Formula & Symmetry & System & Functional & Remark & Result \\
\hline
monoclinic Cr3N2 & C2/m, monoclinic & P-on-N substitution (site 2 of 3), 1/18 substitution & r2SCAN meta-GGA & doubtful: the cells may be in different spin or electronic states, so their differences needn't come from the stated change & unit cell dimension a 13.69 Å; lattice parameter b 2.860 Å; c lattice constant 7.717 Å; mean dopant–neighbour distance over the 6 closest atoms 2.237 Å; ΔV/V (per-atom volumes) 10.87 % \\
orthorhombic IrTa & Pmma, orthorhombic & Mn-on-Ta substitution (site 2 of 2), 1/12 substitution & r2SCAN meta-GGA & - & unit cell dimension a 13.71 Å; lattice parameter b 2.863 Å; c lattice constant 4.805 Å; mean dopant–neighbour distance over the 12 closest atoms 2.795 Å; ΔV/V (per-atom volumes) -0.917 % \\
tetragonal ordered Hf0.5Zr0.5NiGe2 & P4mm, tetragonal & - & r2SCAN meta-GGA & - & unit cell dimension a 3.797 Å; c lattice constant 8.865 Å \\
La2Ni4GeSi3 & P-4m2 & - & r2SCAN meta-GGA & - & unit cell dimension a 4.107 Å; c lattice constant 9.678 Å \\
orthorhombic PdTi5 & Cmmm, orthorhombic & Ta-on-Ti substitution (site 2 of 3), 1/20 substitution & r2SCAN meta-GGA & - & unit cell dimension a 4.433 Å; lattice parameter b 13.83 Å; c lattice constant 3.229 Å; mean dopant–neighbour distance over the 14 closest atoms 2.962 Å; ΔV/V (per-atom volumes) 0.235 % \\
Rb2ZrBr6 & I4/m & Cs substituting for Rb, 1 in 8 & r2SCAN meta-GGA & - & unit cell dimension a 7.606 Å; c lattice constant 10.89 Å; mean dopant–neighbour distance over the 12 closest atoms 3.858 Å; ΔV/V (per-atom volumes) 0.548 % \\
orthorhombic ordered SnS0.5Te0.5 & Pmc2_1, orthorhombic & - & HSE06 hybrid DFT & - & unit cell dimension a 4.173 Å; lattice parameter b 4.841 Å; c lattice constant 11.80 Å; density ρ 5.532 g/cc; mean nearest-neighbour distance 2.693 Å; minimum interatomic distance 2.584 Å \\
K3OI & Pm-3m & S substituting for I, 1 in 7 & DFT (PBEsol) & - & unit cell dimension a 5.200 Å; mean dopant–neighbour distance over the 12 closest atoms 3.479 Å; ΔV/V (per-atom volumes) -2.422 % \\
monoclinic CrMgP2O7 & C2, monoclinic & As-on-P substitution, x_As = 12.5% & HSE06 hybrid DFT & - & unit cell dimension a 6.680 Å; lattice parameter b 8.369 Å; c lattice constant 4.585 Å; mean dopant–neighbour distance over the 4 closest atoms 1.680 Å; ΔV/V (per-atom volumes) 1.377 % \\
tetragonal Zn3AgTi12 & P4/mmm, tetragonal & Sn-on-Zn substitution (site 2 of 2), 1/6 substitution & r2SCAN meta-GGA & - & unit cell dimension a 4.036 Å; c lattice constant 16.19 Å; mean dopant–neighbour distance over the 12 closest atoms 2.887 Å; ΔV/V (per-atom volumes) 1.416 % \\
monoclinic MoTa2O6 & C2/m, monoclinic & - & r2SCAN meta-GGA & - & unit cell dimension a 5.189 Å; lattice parameter b 8.986 Å; c lattice constant 4.542 Å; density ρ 8.686 g/cc; mean nearest-neighbour distance 2.030 Å; average distance d_avg from Mo to the 6 nearest atoms 2.144 Å \\
orthorhombic Co13V3 & Amm2, orthorhombic & - & DFT (PBEsol) & doubtful & unit cell dimension a 6.996 Å; lattice parameter b 6.883 Å; c lattice constant 7.008 Å \\
orthorhombic scandium monogermanide (ScGe) & Pnma, orthorhombic & - & r2SCAN meta-GGA & - & unit cell dimension a 7.484 Å; lattice parameter b 3.750 Å; c lattice constant 5.427 Å \\
trigonal TiWSi2C4 & P3m1, trigonal & Sn-on-Si substitution (site 2 of 2), x_Sn = 12.5% & r2SCAN meta-GGA & - & unit cell dimension a 3.193 Å; c lattice constant 10.87 Å; mean dopant–neighbour distance over the 4 closest atoms 2.125 Å; ΔV/V (per-atom volumes) 2.724 % \\
Ga7P3As2Sb2 & Cm & - & r2SCAN meta-GGA & - & unit cell dimension a 6.991 Å; lattice parameter b 4.039 Å; c lattice constant 23.24 Å \\
hexagonal ordered In0.25Al0.75Te & P6_3mc, hexagonal & Ga-on-Al substitution (site 2 of 3), 1/18 substitution & r²SCAN+D3(BJ) & - & unit cell dimension a 4.130 Å; c lattice constant 34.96 Å; mean dopant–neighbour distance over the 4 closest atoms 2.651 Å; ΔV/V (per-atom volumes) -0.154 % \\
cubic AuNb3 & Pm-3n, cubic & La-on-Nb substitution, x_La = 16.7% & r2SCAN meta-GGA & - & unit cell dimension a 5.385 Å; mean dopant–neighbour distance over the 14 closest atoms 3.171 Å; ΔV/V (per-atom volumes) 10.02 % \\
orthorhombic GaZn2NO2 & Cmc2_1, orthorhombic & - & HSE06 hybrid DFT & - & unit cell dimension a 9.654 Å; lattice parameter b 5.617 Å; c lattice constant 5.243 Å; density ρ 5.758 g/cc; mean nearest-neighbour distance 1.923 Å; average distance d_avg from Zn to the 4 nearest atoms 2.013 Å \\
monoclinic PdTeO3 & C2/m, monoclinic & - & rVV10 & doubtful: a reported test of magnetic order or of stability may not show what is said of it & unit cell dimension a 8.533 Å; c lattice constant 6.157 Å; β (conventional cell) 129.4 degrees \\
BeAg2GeSe4 & I-4 & P substituting for Se, 1 in 16 & r2SCAN meta-GGA & - & unit cell dimension a 5.911 Å; c lattice constant 10.42 Å; mean dopant–neighbour distance over the 4 closest atoms 2.311 Å; ΔV/V (per-atom volumes) -1.081 % \\
tetragonal TaTi & P4/mmm, tetragonal & - & r2SCAN meta-GGA & - & unit cell dimension a 4.661 Å; c lattice constant 6.469 Å; density ρ 10.82 g/cc; mean nearest-neighbour distance 2.813 Å; minimum interatomic distance 2.794 Å \\
tetragonal Zn6ScY & P4/mmm, tetragonal & Au-on-Zn substitution (next to 2 Sc, 2 Y and 10 Zn), 1/24 substitution & r2SCAN meta-GGA & - & unit cell dimension a 4.555 Å; c lattice constant 6.471 Å; mean dopant–neighbour distance over the 14 closest atoms 3.000 Å; ΔV/V (per-atom volumes) 0.654 % \\
Ti3Ge2 & P4/mbm & - & r2SCAN meta-GGA & - & unit cell dimension a 6.770 Å; c lattice constant 3.497 Å; density ρ 5.986 g/cc; mean nearest-neighbour distance 2.580 Å; minimum interatomic distance 2.550 Å \\
monoclinic HgAuS & C2/m, monoclinic & - & r2SCAN meta-GGA & - & unit cell dimension a 6.460 Å; lattice parameter b 7.012 Å; c lattice constant 7.312 Å; density ρ 9.528 g/cc; mean nearest-neighbour distance 2.363 Å \\
Ti4O5 & I4/m & C substituting for O (5-fold site), 20% C & r2SCAN meta-GGA & - & unit cell dimension a 6.698 Å; c lattice constant 4.123 Å; mean dopant–neighbour distance over the 5 closest atoms 2.046 Å; ΔV/V (per-atom volumes) 2.603 % \\
Al2IrSc & - & (001)-oriented film, thickness t ≈ 14 Å (ordered-cell indices) & DFT (PBEsol) & - & unit cell dimension a 4.086 Å; lattice parameter b 9.482 Å; mean nearest-neighbour distance 2.538 Å; geometric thickness (center to center of the outermost atoms) 13.10 Å \\
monoclinic Al2Se5 & C2/m, monoclinic & - & r²SCAN+D3(BJ) & - & unit cell dimension a 12.76 Å; lattice parameter b 3.774 Å; c lattice constant 9.010 Å \\
hexagonal ScSH & P-6m2, hexagonal & - & r2SCAN meta-GGA & - & unit cell dimension a 3.500 Å; c lattice constant 3.524 Å \\
rhombohedral BiY2Te & R-3m, rhombohedral & S-on-Te substitution, 1/7 substitution & r2SCAN meta-GGA & - & unit cell dimension a 4.397 Å; c lattice constant 21.41 Å; mean dopant–neighbour distance over the 6 closest atoms 2.814 Å; ΔV/V (per-atom volumes) -2.043 % \\
corundum-type titanium(III) oxide & - & C-on-O substitution, 1/24 substitution & r2SCAN meta-GGA & - & unit cell dimension a 5.088 Å; c lattice constant 13.86 Å; mean dopant–neighbour distance over the 4 closest atoms 1.981 Å; ΔV/V (per-atom volumes) 0.306 % \\
tetragonal AlPtRuTi & P4mm, tetragonal & - & r2SCAN meta-GGA & - & unit cell dimension a 3.141 Å; c lattice constant 5.855 Å; density ρ 10.67 g/cc; mean nearest-neighbour distance 2.639 Å; minimum interatomic distance 2.626 Å \\
IrPt3Sb8 & R-3 & - & r2SCAN meta-GGA & - & unit cell dimension a 9.162 Å; c lattice constant 11.28 Å \\